{"compound": "Pt3TeS4Se", "system": "sheet", "method": "r2SCAN+SOC", "remark": "doubtful", "VBM depth below vacuum [eV]": 5.55}
{"compound": "CaLa2ThN4", "space_group": "I4/mmm", "system": "(100) surface, 10.2 Å film", "method": "HSE06", "VBM depth below vacuum [eV]": 3.16}
{"compound": "(11-20)-oriented KCuTe surface", "space_group": "P-6m2, No. 187", "system": "6.6-Å-thick slab", "method": "HSE06", "VBM depth below vacuum [eV]": 4.66}
{"compound": "TiSn4S5Se5", "system": "sheet", "method": "r2SCAN", "remark": "doubtful", "VBM depth below vacuum [eV]": 6.25}
{"compound": "Zr2Pt3Se10", "space_group": "C2/m, No. 12", "system": "sheet, 2L", "method": "LDA", "VBM depth below vacuum [eV]": 5.47}
{"compound": "(100)-oriented Lu2TlF7 surface", "space_group": "Cmmm, No. 65", "system": "6.9-Å-thick slab", "method": "HSE06", "VBM depth below vacuum [eV]": 8.84}
{"compound": "(010)-oriented ordered Sn0.5Si0.5O2 surface", "space_group": "Cmmm, No. 65", "system": "12.9-Å-thick slab", "method": "PBEsol+D3(BJ)", "VBM depth below vacuum [eV]": 7.29}
{"compound": "Cs2RbI3", "space_group": "Immm", "system": "(100) surface, 8.0 Å film", "method": "r2SCAN", "VBM depth below vacuum [eV]": 5.21}
{"compound": "(010)-oriented SnTiO3 surface", "space_group": "P21/m, No. 11", "system": "5.6-Å-thick slab", "method": "r2SCAN+rVV10", "VBM depth below vacuum [eV]": 5.48}
{"compound": "(110)-oriented ordered BeSe0.5Te0.5 surface", "space_group": "I-42d, No. 122", "system": "9.5-Å-thick slab", "method": "PBEsol", "VBM depth below vacuum [eV]": 5.61}
{"compound": "(11-20)-oriented RbMgRhCl6 surface", "space_group": "P312, No. 149", "system": "9.4-Å-thick slab", "method": "r2SCAN", "VBM depth below vacuum [eV]": 6.93}
{"compound": "CdZn4Te5", "space_group": "Cm", "system": "(010) surface, 8.7 Å film", "method": "SCAN+rVV10", "VBM depth below vacuum [eV]": 5.45}
{"compound": "(001)-oriented Sc2GeTe4 surface", "space_group": "P-1, No. 2", "system": "12.8-Å-thick slab", "method": "r2SCAN", "VBM depth below vacuum [eV]": 5.05}
{"compound": "(10-10)-oriented Cd5ZnSe6 surface", "space_group": "P31m, No. 157", "system": "6.4-Å-thick slab", "method": "HSE06", "VBM depth below vacuum [eV]": 6.33}
{"compound": "α-UO3", "space_group": "P-3m1", "system": "(10-10) surface, 9.8 Å film", "method": "PBEsol", "VBM depth below vacuum [eV]": 7.33}
{"compound": "(100)-oriented RbICl surface", "space_group": "P-1, No. 2", "system": "13.7-Å-thick slab", "method": "HSE06", "VBM depth below vacuum [eV]": 6.04}
{"compound": "(110)-oriented In2NAs surface", "space_group": "Pmc21, No. 26", "system": "6.7-Å-thick slab", "method": "PBEsol", "VBM depth below vacuum [eV]": 5.13}
{"compound": "NiAs-type BaO", "space_group": "P63/mmc", "system": "(11-20) surface, 15.0 Å film", "method": "SCAN+rVV10", "VBM depth below vacuum [eV]": 2.22, "lab value": "BaO (Fm-3m): ionisation energy = 5 eV (photoemission threshold)"}
{"compound": "lead polonide (PbPo)", "space_group": "Fm-3m, No. 225", "system": "(001) slab, 16.4-Å-thick slab", "method": "rVV10", "VBM depth below vacuum [eV]": 4.63}
{"compound": "CaBiO2I", "space_group": "Cmcm", "system": "(110) surface, 15.7 Å film", "method": "LDA", "VBM depth below vacuum [eV]": 5.66}
{"compound": "(11-20)-oriented Cd2HgS3 surface", "space_group": "P3m1, No. 156", "system": "8.3-Å-thick slab", "method": "PBE0@PBE", "VBM depth below vacuum [eV]": 6.86}
{"compound": "InSiTe3", "space_group": "C2/m, No. 12", "system": "sheet, 1L", "method": "HSE06+D3", "VBM depth below vacuum [eV]": 5.68}
{"compound": "(100)-oriented NaAuI3 surface", "space_group": "C2/m, No. 12", "system": "11.0-Å-thick slab", "method": "PBEsol", "VBM depth below vacuum [eV]": 5.52}
{"compound": "ordered GeSe0.5Te0.5", "space_group": "Pmc21, No. 26", "system": "sheet, 1L", "method": "r2SCAN+rVV10", "remark": "doubtful", "VBM depth below vacuum [eV]": 4.38}